SnSi₉ in Cm, neutral Sn on the Si site (site 1 of 9), supercell size: 30 atoms, chemical potential limit: Si-rich
functional: DFT-LDA
remark: doubtful: it includes the strain energy of another functional's geometry
formation energy: -0.57 eV

B4SbP3 in P-43m, neutral P-on-B antisite, 32-atom cell, from the pure elements
functional: PBE+D3
remark: doubtful: it includes the strain energy of another functional's geometry
formation energy: 2.59 eV